Calculations on PbGe3Te4 in R3m (under 3 GPa) with GGA-PBEsol yield an optical transition energy (median) of 1.489 eV.

With GGA-PBEsol, we obtain for Ba2AgLiTe2F2 in P-4m2 ([001]–[100] shear strain: +4.5%) an optical transition energy (median) of 4.784 eV, an E(ε) − E(0) of 4.437 meV atom⁻¹ and a shear stress σs of 1.330 GPa.

With SOGGA, we obtain for MgCdSe2 in Amm2 an optical transition energy (median) of 5.291 eV.

With r2SCAN meta-GGA, we obtain for BaGe3Te4 in Pm an optical transition energy (median) of 2.936 eV.

Calculations on BaZrTiO5 in C2/c with r2SCAN meta-GGA yield an optical transition energy (median) of 8.127 eV.

Calculations on monoclinic Y2O3 in C2/m (under 5 GPa) with GGA-PBEsol yield an optical transition energy (median) of 8.884 eV.

Calculations on Sr2Ca2Bi2Se in I4/mmm (under 4 GPa) with GGA-PBEsol yield an optical transition energy (median) of 2.614 eV.

Calculations on Ag6Si2O7 in P2/c with SCAN (remark: doubtful: the cell may not be fully relaxed) yield an optical transition energy (median) of 5.705 eV.

With TPSS, we obtain for AgAuS in Ima2 an optical transition energy (median) of 3.574 eV.

With r2SCAN meta-GGA, we obtain for Cu2BiAlSe4 in I-42m an optical transition energy (median) of 3.753 eV.

Calculations on Ca3As2 in P63/mmc with mBJ yield an optical transition energy (median) of 4.543 eV.

Calculations on NaCuIn2Se4 in Fmm2 with Hartree-Fock yield an optical transition energy (median) of 12.54 eV.

Calculations on SnZnGe2O6 in R3 with N12-SX (remark: doubtful: the result may have an error that comes from the set-up or the analysis) yield an optical transition energy (median) of 9.735 eV.

With HSE06+BSE, we obtain for Cd3GeS3Te in Amm2 an optical transition energy (median) of 4.086 eV.

With optB86b-vdW, we obtain for Al6NP4As in P3m1 (at 8 GPa) an optical transition energy (median) of 5.023 eV.

Calculations on MgZnBiSbN4 in Pc (+2% biaxial strain in the (001) plane, other dimensions held) with GGA-PBEsol yield an optical transition energy (median) of 3.988 eV, an E(ε) − E(0) of 8.126 meV atom⁻¹ and a ⟨σ∥⟩ (tension positive) of 4.429 GPa.